Computed values

| Compound | System | Theory | Remark | Maximum site-projected spin moment [μB] |
|---|---|---|---|---|
| post-perovskite calcium iridate | (110)-oriented surface, 6.0 Å thick | DFT-PBEsol | doubtful | 0.000 |